Calculations on calcium metavanadate (CaV2O6) in #12 with vdW-DF2 yield a formation energy of -3.0 eV/atom. Experimentally, CaV2O6 (C2/m) has a formation enthalpy of -2329.3 kJ/mol, or -2.6824 eV/atom (single crystal, 298 K).

With r2SCAN+SOC, we obtain for MoAgCu2 in Pmm2 a formation energy of 0.5 eV/atom.

Calculations on Ta2PtAl3 in #166 with RPA@r2SCAN yield a formation energy of -0.6 eV/atom.

Calculations on InSn2Sb in #160 with DFT (r2SCAN) yield a formation energy of 0.1 eV/atom.